DFT results

| Formula | Space group | Theory | Remark | Electron band mass [m₀] |
|---|---|---|---|---|
| TiSi3C4 | Amm2 | WC | doubtful | 0.54 |
| rhombohedral Zn5S3SeTe | R3m | DFT (r2SCAN) | - | 0.16 |
| trigonal NaLi2AcP2 | P-3m1 | DFT (LDA) | - | 0.38 |
| tetragonal RbLiCdS2 | I-4m2 | DFT (r2SCAN) | - | 0.27 |
| orthorhombic MgPb2S3 | Immm | DFT-PBEsol | - | 0.24 |
| rhombohedral ZrSn3S8 | R-3m | MS-B86bl | - | 0.46 |
| Ca3Zn3BiSb2H3 | R3 | PBEsol+U | - | 0.23 |
| monoclinic Fr2Ag5AuS4 | C2/m | DFT (r2SCAN) | doubtful | 0.50 |
| cubic SrCaAuSb | F-43m | N12 | doubtful: the gap is so narrow that the bands may be inverted | 0.13 |
| monoclinic Na3Ir3Se5S | Cm | DFT (r2SCAN) | doubtful | 0.32 |
| rhombohedral La3AsO6 | R-3 | r²SCAN+D3(BJ)-ATM | - | 1.69 |
| tetragonal silver lanthanum double tungstate (LaAgW2O8) | I-4 | r²SCAN+rVV10 | - | 1.40 |